formula	symmetry	method	remark	result
CrGe3	No. 65	r²SCAN	-	volume per atom 20 Å³ per atom
Cd2TeSe	Pna21	r2SCAN+rVV10	-	modulus of rigidity (G) 14 GPa; Young's modulus of elasticity 37 GPa
Sr3Tm2Si5	No. 63	r²SCAN	-	formation energy from the elements -0.5 eV/atom
GaO	No. 62	r2SCAN+rVV10	-	theoretical energy gap 2.7 eV
Co2GaF7	C2/c	r2SCAN+U	-	volume per atom 12 Å³ per atom
ScGaTe2Se	No. 147	r2SCAN+rVV10	-	magnetic moment per atom 0.0 μ_B/atom
MnFeAs	No. 36	r²SCAN	-	magnetic moment per atom 0.0 μ_B/atom
YCo	No. 166	r²SCAN	-	K_0 59 GPa
Ti2Mn3Al(11-2)	No. 12	r²SCAN	-	surface energy per unit area 1.9 J/m2
NiRuCl6	P-31c	r2SCAN+U+rVV10	-	K_0 23 GPa
Co2Al2S5	I-4	r2SCAN+rVV10	-	largest atom-resolved magnetic moment 2.36 μ_B; net magnetization 0.00 T
Cd3TeO5	No. 4	PET-MAD, harmonic, on a structure that the potential relaxed and DFT didn't	-	lowest Γ-point optical phonon frequency from a machine-learned potential (negative if imaginary) 20 cm^-1; highest zone-centre mode wavenumber from an ML force field neglecting LO/TO splitting 712 cm^-1; MLIP-predicted frequency of the softest cell-doubling mode (negative for an unstable mode) -43 cm^-1; frequency of the most unstable phonon mode with a machine-learned interatomic potential (negative, or 0 if all modes are stable) -43 cm^-1; maximum phonon frequency (machine-learning potential) 719 cm^-1
FePdPt	No. 12	r²SCAN	-	magnetic moment per atom 1.4 μ_B/atom
Hf5Fe2Cu	No. 8	r²SCAN	-	largest atom-resolved magnetic moment 2.44 μ_B; net magnetization 0.00 T; modulus of the electron spin polarization P(E_F) 0.00 %; lowest energy among non-FM spin configurations, referenced to FM -17 meV per magnetic atom
TaMo2N5	No. 29	r²SCAN	-	mass density 8.75 g cm⁻³; energy of cohesion 6.16 eV/atom
YRhTiO5	P4/nmm	r²SCAN	-	volume per atom 12 Å³ per atom
Sb2SiS5	No. 13	r2SCAN+rVV10	-	formation energy from the elements -0.5 eV/atom
Zr2AuIn2	No. 139	r²SCAN	-	volume per atom 22 Å³ per atom
CaLuAgTe3	No. 62	an optimally tuned hybrid with spin-orbit coupling	-	theoretical energy gap 1.7 eV
ordered Sn0.5Ge0.5O2	No. 13	r2SCAN+rVV10	-	mass density 6.82 g cm⁻³; E_compound − E_competing phases 31 meV per atom; energy of cohesion 5.05 eV/atom
Ga2WN4	No. 111	r²SCAN	-	magnetic moment per atom 0.0 μ_B/atom
ScMgCrH6	No. 216	r²SCAN	-	largest atom-resolved magnetic moment 0.71 μ_B; net magnetization 0.17 T; modulus of the electron spin polarization P(E_F) 100 %; lowest energy among non-FM spin configurations, referenced to FM 17 meV per magnetic atom
MnFeO3	R3	r²SCAN	-	largest atom-resolved magnetic moment 3.71 μ_B; net magnetization 0.35 T; modulus of the electron spin polarization P(E_F) 100 %; lowest energy among non-FM spin configurations, referenced to FM -204 meV per magnetic atom
NdCrAsO	No. 129	r²SCAN	4f moments left out	largest atom-resolved magnetic moment 3.04 μ_B; net magnetization 0.00 T; modulus of the electron spin polarization P(E_F) 0.00 %; lowest energy among non-FM spin configurations, referenced to FM -153 meV per magnetic atom